Calculated properties

When LaPd2Al2 in P4/nmm (+1.5% biaxial strain in the (001) plane, other dimensions held) is calculated with optPBE-vdW, the theoretical E_gap is 0.00 eV.